First-principles data

MoW₂Si₅Ge in P1 by DFT-PBE → average nearest-neighbor distance around Ge (CN = 10) 2.663 angstrom